First-principles data

L21 SnCo$_{2}$Mn, shear strain of +2.25% between the [110] and [001] directions; DFT (PBEsol); lowest zone-centre optic mode frequency (negative when imaginary) 203.0 1/cm
PbCsO$_{6}$I in P312, 20 GPa; r2SCAN meta-GGA; lowest zone-centre optic mode frequency (negative when imaginary) -88.75 1/cm; ε$_{∞}$ (isotropic average) 3.993; directionally averaged long-wavelength refractive index 1.998